Calculated properties

| Crystal | Symmetry | System | expt. | Functional | Remark | Result |
|---|---|---|---|---|---|---|
| Fe$_3$NiB$_2$ | Fmm2 | - | - | revTPSS | - | near-Fermi-level density of states (DOS, window half-width ≈ 0.2 eV) 0.581 states/eV per atom; spin polarization near the Fermi level -13.24 %; largest on-site spin moment 2.137 μB |
| L12 AuCu3 | Pm-3m | +2% uniaxial strain along [001] | - | DFT-PBEsol | - | near-Fermi-level density of states (DOS, window half-width ≈ 0.2 eV) 0.295 states/eV per atom; mean Fermi speed 8.351 10⁵ m/s; elastic strain energy 1.079 meV atom⁻¹; axial stress under uniaxial loading (tensile positive) 1.941 GPa |
| NbMoS$_3$Se | - | atomically thin sheet | - | DFT (LDA) | - | near-Fermi-level density of states (DOS, window half-width ≈ 0.2 eV) 0.578 states/eV per atom |
| Pb2NbRuO6 | P4/mmm | - | - | DFT-PBE | - | near-Fermi-level density of states (DOS, window half-width ≈ 0.2 eV) 0.281 states/eV per atom; spin polarization near the Fermi level -50.25 %; largest on-site spin moment 0.833 μB |
| WTi3Si3Ge | Pm | +2.4% biaxial strain in the (001) plane, other dimensions held | - | DFT-PBE | - | near-Fermi-level density of states (DOS, window half-width ≈ 0.2 eV) 0.598 states/eV per atom; elastic strain energy 14.93 meV atom⁻¹; mean in-plane stress (negative in compression) 6.211 GPa |
| FeTaP2I2 | P-6m2 | - | - | PBE+D3(BJ) | - | near-Fermi-level density of states (DOS, window half-width ≈ 0.2 eV) 0.611 states/eV per atom; spin polarization near the Fermi level -38.13 %; largest on-site spin moment 1.458 μB |
| ReSSe | P$\bar{3}$m1 | +2% (0001) biaxial strain | - | rev-vdW-DF2 | - | near-Fermi-level density of states (DOS, window half-width ≈ 0.2 eV) 0.693 states/eV per atom |
| Ti$_4$Ge$_3$C | P$\bar{4}$3m | - | - | DFT-PBE | - | near-Fermi-level density of states (DOS, window half-width ≈ 0.2 eV) 0.784 states/eV per atom |
| Ag6AlPb | Pmm2 | - | - | r2SCAN+rVV10 | - | near-Fermi-level density of states (DOS, window half-width ≈ 0.2 eV) 0.269 states/eV per atom |
| D03 Fe$_3$Si | - | - | ordered moment 2.3 μB (D03, for Fe, B site, approximate, neutron diffraction) | MS2 | - | near-Fermi-level density of states (DOS, window half-width ≈ 0.2 eV) 0.793 states/eV per atom; mean Fermi speed 1.616 10⁵ m/s; spin polarization near the Fermi level 56.43 %; largest on-site spin moment 2.450 μB |
| TaRuRhCo | Pmmm | - | - | r2SCAN+rVV10 | - | near-Fermi-level density of states (DOS, window half-width ≈ 0.2 eV) 0.823 states/eV per atom; mean Fermi speed 4.010 10⁵ m/s |
| TiMg | R$\bar{3}$m | - | - | DFT (LDA) | - | near-Fermi-level density of states (DOS, window half-width ≈ 0.2 eV) 0.690 states/eV per atom |
| FeCo2Te4 | C2/m | at 2.5 GPa | - | DFT-PBE | - | near-Fermi-level density of states (DOS, window half-width ≈ 0.2 eV) 0.642 states/eV per atom; spin polarization near the Fermi level -9.07 %; largest on-site spin moment 0.955 μB |
| TiCo2Al2 | I4mm | -1% uniaxial strain along [100] | - | DFT-PBEsol | - | near-Fermi-level density of states (DOS, window half-width ≈ 0.2 eV) 0.713 states/eV per atom; elastic strain energy 0.812 meV atom⁻¹; axial stress under uniaxial loading (tensile positive) -2.010 GPa |
| Ni5Pd3 | I4/mmm | - | - | DFT-PBEsol | - | near-Fermi-level density of states (DOS, window half-width ≈ 0.2 eV) 1.689 states/eV per atom; spin polarization near the Fermi level -79.06 %; largest on-site spin moment 0.814 μB |
| GaBPAs | P3m1 | -0.8% biaxial strain in the (0001) plane | - | DFT (r2SCAN) | - | near-Fermi-level density of states (DOS, window half-width ≈ 0.2 eV) 0.042 states/eV per atom; elastic strain energy 1.664 meV atom⁻¹; mean in-plane stress (negative in compression) -1.902 GPa |
| Ta$_3$Al$_5$ | P4/mmm | - | - | DFT (LDA) | - | near-Fermi-level density of states (DOS, window half-width ≈ 0.2 eV) 0.458 states/eV per atom |
| Nb$_2$V$_2$GeSi | P4mm | cell parameters taken from Hf$_2$V$_2$GeSi | - | DFT-PBEsol | - | near-Fermi-level density of states (DOS, window half-width ≈ 0.2 eV) 0.586 states/eV per atom |
| IrAl$_2$ | P4/mmm | +2% (001) biaxial strain | - | DFT-PBEsol | - | near-Fermi-level density of states (DOS, window half-width ≈ 0.2 eV) 0.322 states/eV per atom; mean Fermi speed 8.389 10⁵ m/s |
| AuCu2Sn | P-6m2 | - | - | WC | - | near-Fermi-level density of states (DOS, window half-width ≈ 0.2 eV) 0.414 states/eV per atom; mean Fermi speed 9.579 10⁵ m/s |
| Sn2GeSi | Pmm2 | +3% biaxial strain in the (001) plane | - | DFT-PBE | doubtful | near-Fermi-level density of states (DOS, window half-width ≈ 0.2 eV) 0.074 states/eV per atom |
| RuRhAl2 | P4/mmm | - | - | PW91 | - | near-Fermi-level density of states (DOS, window half-width ≈ 0.2 eV) 0.432 states/eV per atom; mean Fermi speed 5.192 10⁵ m/s |
| CoSe | P63/mmc | - | - | DFT (LDA) | - | near-Fermi-level density of states (DOS, window half-width ≈ 0.2 eV) 0.884 states/eV per atom; mean Fermi speed 3.524 10⁵ m/s |
| bcc Ta | - | uniaxial [110] strain of +1.6% | - | BLYP | - | near-Fermi-level density of states (DOS, window half-width ≈ 0.2 eV) 1.449 states/eV per atom; mean Fermi speed 5.642 10⁵ m/s; elastic strain energy 2.268 meV atom⁻¹; axial stress under uniaxial loading (tensile positive) 2.198 GPa |
| C15 ZrMo$_2$ | Fd$\bar{3}$m | +0.8% (001) biaxial strain | - | vdW-DF-cx | - | near-Fermi-level density of states (DOS, window half-width ≈ 0.2 eV) 0.553 states/eV per atom; elastic strain energy 1.722 meV atom⁻¹; mean in-plane stress (negative in compression) 1.911 GPa |
| Lu2Sc2Si3 | P-6m2 | at 6 GPa | - | DFT-PBEsol | - | near-Fermi-level density of states (DOS, window half-width ≈ 0.2 eV) 0.638 states/eV per atom |
| Ga$_2$NP | P3m1 | at a pressure of 10 GPa | - | DFT-PBEsol | - | near-Fermi-level density of states (DOS, window half-width ≈ 0.2 eV) 0.077 states/eV per atom |
| NiCo2Sn2 | P3m1 | - | - | DFT (LDA) | - | near-Fermi-level density of states (DOS, window half-width ≈ 0.2 eV) 0.921 states/eV per atom |
| KLaTi$_2$Se$_6$ | P4/mmm | cell parameters taken from KLaHf$_2$Se$_6$ | - | WC | - | near-Fermi-level density of states (DOS, window half-width ≈ 0.2 eV) 0.420 states/eV per atom |
| ordered InP$_{0.75}$As$_{0.25}$ | R$\bar{3}$m | - | - | DFT-PBE | - | near-Fermi-level density of states (DOS, window half-width ≈ 0.2 eV) 0.491 states/eV per atom |
| WC-type MoN | - | +1.5% (0001) biaxial strain | - | WC | - | near-Fermi-level density of states (DOS, window half-width ≈ 0.2 eV) 0.544 states/eV per atom; mean Fermi speed 6.196 10⁵ m/s |
| ordered TiSi$_{0.5}$Ge$_{0.5}$ | Pmma | - | - | WC | - | near-Fermi-level density of states (DOS, window half-width ≈ 0.2 eV) 0.495 states/eV per atom |